* amorphous HfO₂ film on amorphous Al₂O₃, O atom (bonded to 2 Hf at 1.93 to 1.95 Å with an angle of 149°; 5.7 Å from the defect's centre; 4.8 Å into the amorphous HfO2 from the interface) at an O vacancy (charge 0; 1.7 Å into the amorphous HfO2 from the interface) in a stack: r2SCAN ΔSCF on HSE06 geometries (remark: atoms' shifts narrowly missed their lab check; one small model of the interface) core-level O 1s binding-energy shift (relative to the mean line inside the amorphous HfO2 without the defect) -0.36 eV
* a-GaZnO (Ga:Zn = 2:1), O atom (of those within 4 Å) whose 1s level changes most at an O vacancy holding one H (charge -1; with two electrons trapped on metals): r2SCAN ΔSCF (remark: not checked against measurements; a learned potential made the glass; without the cell's charged background, about 0.2 eV higher per unit of positive charge; some sites include a lasting rearrangement of the glass; most sites are probably less stable than at charge +1) core-level O 1s binding-energy shift (relative to its element's mean in the defect-free film, mean over 6 sites) -0.40 eV, core-level O 1s binding-energy shift (relative to its element's mean in the defect-free film, lowest of 6 sites) -1.00 eV, core-level O 1s binding-energy shift (relative to its element's mean in the defect-free film, highest of 6 sites) 0.58 eV